Simulation summary

compound	case	theory	remark	result
β-Si3N4(0001) (6.0 NH2/nm², 6.0 NH/nm²)	surface N atom (bonded to 2 H and Si, and to B of the adsorbate; donating an H bond to N; level with the adsorbate-free surface's top heavy atom) beside intact adsorbed BF3, adsorption density 0.67 nm⁻²	r2SCAN+rVV10	-	shortest N–H bond length 1.02 angstrom; length of the longest nitrogen–hydrogen bond 1.03 angstrom; N–Si bond length 1.81 angstrom; N(surface)-B(adsorbate) bond distance 1.62 angstrom; H···N distance of the donated hydrogen bond 2.05 angstrom
AlN(0001) with 75% NH2 and 25% NH3 on the top-layer Al sites	surface N atom (bonded to 3 H and Al; donating 2 H bonds to F, donating 2 H bonds to N; level with the adsorbate-free surface's top heavy atom) beside reacted hexafluorobutadiene (split into C4HF5 (with H from the slab, on N) and F (with no bond to the surface)), adsorption density 1.00 nm⁻²	r2SCAN+rVV10	the slab has an unscreened polarization field; other products may be lower	shortest N–H bond length 1.01 angstrom; length of the longest nitrogen–hydrogen bond 1.13 angstrom; N–Al bond length 1.89 angstrom; r(H···N) of the shortest donated H-bond 2.01 angstrom; r(H···F) of the shortest donated H-bond 1.31 angstrom
α-cristobalite SiO2(101) slab with single (Q3) silanols at a coverage of 4.9 nm⁻²	N atom (in CH5AlN; bonded to 2 H and Al; accepting an H bond from O) of the adsorbed product of the step O-AlMe2* + NH3 → O-AlMe(NH2)* + CH4 (earlier: AlMe3 monomer binds at O-H and loses Me as CH4), adsorption density 0.61 nm⁻²	r2SCAN+rVV10	the product may have lower forms	shortest N–H bond length 1.01 angstrom; length of the longest nitrogen–hydrogen bond 1.02 angstrom; N–Al bond length 1.85 angstrom; H···acceptor distance of the hydrogen bond accepted from O 1.60 angstrom; vertical offset Δz from the highest non-H atom of the pre-adsorption surface 1.3 angstrom
aminated monoclinic HfO2(001), with 3.8 bridging NH2 and 3.8 bridging OH per nm²	surface N atom (bonded to 3 H and Hf; donating 2 H bonds to O; 0.9 Å above the adsorbate-free surface's top heavy atom) beside reacted acetic acid (split into C2H3O2 (on Hf) and H (on N)), coverage 0.95 per nm²	r2SCAN+rVV10	the surface is metastable, as it has a lower form; other products may be lower	shortest N–H bond length 1.01 angstrom; length of the longest nitrogen–hydrogen bond 1.03 angstrom; N–Hf bond length 2.37 angstrom; r(H···O) of the shortest donated H-bond 1.83 angstrom